{"formula": "orthorhombic NaUO3", "sg": "Pnma", "xc": "r2SCAN+U", "shear modulus [GPa]": 58}
{"formula": "tetragonal CaAu2ZnSi", "sg": "P4/nmm", "xc": "r2SCAN meta-GGA", "shear modulus [GPa]": 23, "Young's modulus of elasticity [GPa]": 63}
{"formula": "CeTh7", "sg": "Fm-3m", "xc": "r2SCAN meta-GGA", "shear modulus [GPa]": 37.3, "Young's modulus of elasticity [GPa]": 89}
{"formula": "tetragonal ScMg5Au4", "sg": "P4/m", "xc": "r2SCAN meta-GGA", "shear modulus [GPa]": 31, "Young's modulus of elasticity [GPa]": 84}
{"formula": "hexagonal GdZnSi", "sg": "P-6m2", "xc": "r2SCAN meta-GGA", "shear modulus [GPa]": 68.8, "Young's modulus of elasticity [GPa]": 164}
{"formula": "cubic CeB6", "sg": "Pm-3m", "xc": "DFT (PBE)", "shear modulus [GPa]": 118.9, "Young's modulus of elasticity [GPa]": 289}
{"formula": "orthorhombic ZrCo2NiB2", "sg": "Cmmm", "xc": "r2SCAN meta-GGA", "shear modulus [GPa]": 144, "Young's modulus of elasticity [GPa]": 363}
{"formula": "MgTh2N3I", "sg": "P-3m1", "xc": "r2SCAN+rVV10", "shear modulus [GPa]": 23, "Young's modulus of elasticity [GPa]": 62}
{"formula": "hexagonal Ti3PtB4", "sg": "P-6m2", "xc": "DFT (PBE)", "shear modulus [GPa]": 126, "Young's modulus of elasticity [GPa]": 317}
{"formula": "NbFeAs", "sg": "P-62m", "case": "no spin", "xc": "DFT (PBE)", "shear modulus [GPa]": 77, "Young's modulus of elasticity [GPa]": 206}
{"formula": "cubic ScHfRh6Be", "sg": "F-43m", "xc": "r2SCAN meta-GGA", "shear modulus [GPa]": 94, "Young's modulus of elasticity [GPa]": 247}
{"formula": "tetragonal SrZnBi2", "sg": "I4/mmm", "xc": "r2SCAN meta-GGA", "shear modulus [GPa]": 21, "Young's modulus of elasticity [GPa]": 53}
{"formula": "TiNb3WC5", "sg": "R3m", "xc": "DFT (PBE)", "shear modulus [GPa]": 201, "Young's modulus of elasticity [GPa]": 493}
{"formula": "orthorhombic VFeB2", "sg": "Pmma", "xc": "r2SCAN meta-GGA", "shear modulus [GPa]": 204, "Young's modulus of elasticity [GPa]": 488}
{"formula": "Ca2AlSbO6", "sg": "P21/c", "xc": "r2SCAN meta-GGA", "shear modulus [GPa]": 106, "Young's modulus of elasticity [GPa]": 267}
{"formula": "orthorhombic Li4TiO4", "sg": "Cmcm", "xc": "r2SCAN meta-GGA", "shear modulus [GPa]": 45.7, "Young's modulus of elasticity [GPa]": 117}